r2SCAN gives AgBa₂Sb (Fm3̄m, cubic) (shear strain of +3.38% between the [110] and [001] directions) (remark: without LO-TO splitting) a highest phonon wavenumber at q = 0 (without LO–TO splitting) of 98 1/cm.